Calculated properties

V-Al compound VAl (space group Cmmm, no. 65) by r²SCAN => colour CIELAB (L*) 78, colour CIELAB (a*) -1, colour CIELAB (b*) 1, colour CIELAB (C*) 1
Y-Mg-Rh compound Y5MgRh4 (space group P4/mmm, no. 123) by r²SCAN => colour CIELAB (L*) 71, colour CIELAB (a*) 7, colour CIELAB (b*) 4, colour CIELAB (C*) 8
Y-Mg-Ir compound YMg5Ir2 (space group Immm, no. 71) by r²SCAN => colour CIELAB (L*) 82, colour CIELAB (a*) -1, colour CIELAB (b*) 6, colour CIELAB (C*) 7
barium strontium indium germanide BaSrIn2Ge2 (space group P-3m1, no. 164) by r²SCAN => colour CIELAB (L*) 70, colour CIELAB (a*) 3, colour CIELAB (b*) -2, colour CIELAB (C*) 3